B2 C8 Cu1 N8 (space group C2/m) / r²SCAN+rVV10 / calculated Eg 1.62 eV
B1 Li2 Na3 O4 (space group C2/c) / DFT (PBE) / mean atomic volume 10.4 Å³ per atom
K1 Nb1 O3 (space group Ima2) / HSE06 hybrid DFT / calculated Eg 4.74 eV
In1 Lu3 N4 (space group Pm-3m) / r2SCAN meta-GGA / mean atomic volume 13.3 Å³ per atom
Ga1 La1 Rh1 (space group Pnma) / DFT (PBE) / mean atomic volume 21.0 Å³ per atom
K4 Mg1 Sn2 Zn1 (space group Pmma) / r2SCAN meta-GGA / mean atomic volume 37.4 Å³ per atom
A-site-ordered perovskite LaCu3Cr4O12 / r2SCAN meta-GGA / mass per unit volume 6.23 g/cm³ / ΔE vs. competing phases -5 meV/atom / cohesive energy Ec 5.21 eV per atom
SrCaHf2O6 (space group I-42m) / HSE06 hybrid DFT / calculated Eg 5.84 eV
wolframite-type MnMoO4 (space group P2/c) / r²SCAN+U+rVV10 / min(donor d weight at VB edge, acceptor d weight at CB edge) 50 %
Cs3 Sb1 Se3 (space group P2_13) / r²SCAN+rVV10 / heat of formation -1.16 eV per atom
As2 Na2 Pd1 (space group Cmcm) / r²SCAN+rVV10 / heat of formation -0.50 eV per atom
As1 Rh5 Ti1 (space group P4/mmm) / r2SCAN meta-GGA / heat of formation -0.56 eV per atom
Fe2 S4 V1 (space group Fdd2) / r²SCAN+rVV10 / highest magnetic moment on any atom 3.45 μ_B / magnetic polarization J 0.00 T / abs((N_↑ − N_↓)/(N_↑ + N_↓)) at EF 0.0 % / energy of the lowest non-ferromagnetic order relative to the ferromagnetic state -171.4 meV per magnetic atom
B4 Be1 Fe1 (space group F-43m) / DFT (PBE) / heat of formation 0.22 eV per atom
Au1 Eu1 (space group Pnma) / r2SCAN meta-GGA / mean atomic volume 27.1 Å³ per atom
chalcopyrite MgSnAs2 / DFT (PBE) / net spin moment 0.00 μB/atom
B1 Br1 O3 Pb2 (space group P321) / DFT (PBE) / net spin moment 0.00 μB/atom
Ir3Sn (space group I4/mmm) / r2SCAN meta-GGA / modulus of rigidity (G) 131 GPa / Young's modulus E 341 GPa
Ga1 Rh2 V1 (space group Fm-3m) / r2SCAN meta-GGA / highest magnetic moment on any atom 1.61 μ_B / magnetic polarization J 0.00 T / abs((N_↑ − N_↓)/(N_↑ + N_↓)) at EF 0.0 % / energy of the lowest non-ferromagnetic order relative to the ferromagnetic state -5 meV per magnetic atom
H3 Mn1 O3 (space group Cc) / r²SCAN+rVV10 / highest magnetic moment on any atom 3.37 μ_B / magnetic polarization J 0.87 T / abs((N_↑ − N_↓)/(N_↑ + N_↓)) at EF 100 % / energy of the lowest non-ferromagnetic order relative to the ferromagnetic state 28 meV per magnetic atom
C2 K1 La1 O6 (space group I-42d) / r2SCAN meta-GGA / heat of formation -2.24 eV per atom
CdAlIrS4 (space group Imma) / DFT (PBE) / mass per unit volume 5.58 g/cm³ / ΔE vs. competing phases -21 meV/atom / cohesive energy Ec 4.13 eV per atom
Hg1 Ni1 S2 (space group C2/m) / r²SCAN+rVV10 / lowest zone-center optical phonon frequency 66 cm-1 / maximum zone-center phonon frequency without the nonanalytic correction 364 cm-1
Ca1 Cd1 Pb1 (space group P-62m) / DFT (PBE) / mass per unit volume 6.93 g/cm³ / ΔE vs. competing phases -21 meV/atom / cohesive energy Ec 2.26 eV per atom / DOS at EF 0.23 per eV per atom